First-principles data

formula; space group; case; functional; remark; result
LaMo6S8; R-3; -; r2SCAN; -; atomic volume 19 Å3/atom
orthorhombic ZnTiO3; Imma; -; r²SCAN+U; -; total magnetic moment per atom 0.0 Bohr magnetons per atom
orthorhombic Tl2MgTe2; Ibam; -; r²SCAN+rVV10; -; heat of formation -0.6 eV per atom
tetragonal Cs2AuH2; I4/mmm; -; r²SCAN+rVV10; -; "energy barrier for interlayer sliding 0.73 meV Å⁻²; sliding energy barrier (higher value if there are two interlayer gaps) 0.73 meV Å⁻²"
cubic Ca3GaO; Pm-3m; -; PBEsol; -; "mass density 3.22 g/cc; energy above the convex hull of competing phases 14 meV atom⁻¹; Fermi-level density of states 0.81 per eV per atom"
HgZnSi2As4; I-4; (100) surface; r²SCAN+rVV10; -; E_surf 0.8 J m⁻²
hexagonal Er15Lu48Si; P-6m2; -; PBEsol; 4f moments left out; total magnetic moment per atom 0.0 Bohr magnetons per atom
trigonal GeS2; P-3c1; -; vdW-DF-cx; -; total magnetic moment per atom 0.0 Bohr magnetons per atom
tetragonal Ba3Sc2HfO8; P4/mmm; -; r2SCAN; -; bulk modulus K 130 GPa
SiAsSe; Pnna; (001) surface, against: water; HSE06, as a correction to r²SCAN+rVV10; -; "HSE06 ionization potential 5.95 eV; EA (HSE06) 3.35 eV"
orthorhombic GaO; Pbca; -; DD-r²SCANH with spin-orbit coupling; -; calculated band gap 3.9 eV
orthorhombic Ta2WO8; Cmcm; -; r²SCAN+rVV10; -; calculated band gap 2.3 eV
rhombohedral NaBiS2 (10-17) surface; R-3m; -; r2SCAN; -; E_surf 0.4 J m⁻²
triclinic BiSc4Ti3NbO16; P-1; -; r2SCAN; -; total magnetic moment per atom 0.0 Bohr magnetons per atom
monoclinic Cs3Al3Sb4; P21/c; -; r2SCAN; -; "shear elastic modulus 11 GPa; modulus of elasticity 28 GPa"
hexagonal NaMoAs; P63/m; -; r²SCAN+rVV10; -; atomic volume 23 Å3/atom